GeTeCl2 in Pnna, no. 52 by r2SCAN+rVV10 → ρ_calc 3.56 g/cc, energy above the convex hull of competing phases 36 meV per atom, cohesive energy (E_coh) 3.00 eV/atom
AgAu5Ga in P4/mmm, no. 123 by r²SCAN → ρ_calc 15.33 g/cc, energy above the convex hull of competing phases 13 meV per atom, cohesive energy (E_coh) 3.35 eV/atom, density of states at the Fermi level 0.29 per eV per atom
ScMo2O6 in P2_1/c, no. 14 by r2SCAN+rVV10 → ρ_calc 5.45 g/cc, energy above the convex hull of competing phases 22 meV per atom, cohesive energy (E_coh) 6.32 eV/atom, density of states at the Fermi level 0.30 per eV per atom
TlNb6Te8 in P-3, no. 147 by r2SCAN+rVV10 → ρ_calc 8.06 g/cc, energy above the convex hull of competing phases -3 meV per atom, cohesive energy (E_coh) 4.74 eV/atom, density of states at the Fermi level 0.36 per eV per atom
La2Zn6Ge3 in P-62m, no. 189 by r²SCAN → ρ_calc 6.99 g/cc, energy above the convex hull of competing phases -18 meV per atom, cohesive energy (E_coh) 3.09 eV/atom, density of states at the Fermi level 0.10 per eV per atom
Mg3Fe4V6O24 in P-1, no. 2 by r2SCAN+U → ρ_calc 3.55 g/cc, energy above the convex hull of competing phases 2 meV per atom
Sn3TeSe2 in P-3m1 by vdW-DF3-opt2 → ρ_calc 6.18 g/cc, energy above the convex hull of competing phases 6 meV per atom, density of states at the Fermi level 0.01 per eV per atom
CaPd2Sb in Pnma, no. 62 by r²SCAN → ρ_calc 7.38 g/cc, energy above the convex hull of competing phases -2 meV per atom, cohesive energy (E_coh) 4.04 eV/atom, density of states at the Fermi level 0.30 per eV per atom
CuTaF6 in R-3, no. 148 by r2SCAN+rVV10 → ρ_calc 5.65 g/cc, energy above the convex hull of competing phases 61 meV per atom, cohesive energy (E_coh) 5.14 eV/atom
Ba2LaAsO6 in Fm-3m, no. 225 by GGA-PBEsol → ρ_calc 6.63 g/cc
cubic BaSnO3 in Pm-3m by r2SCAN+rVV10 → ρ_calc 7.23 g/cc, cohesive energy (E_coh) 5.41 eV/atom; vs measured: density = 7.24 g/cm³ (cubic, 298 K)
Sr2Rh2Sb in C2/c, no. 15 by r²SCAN → ρ_calc 6.88 g/cc, energy above the convex hull of competing phases 43 meV per atom, cohesive energy (E_coh) 4.09 eV/atom, density of states at the Fermi level 0.20 per eV per atom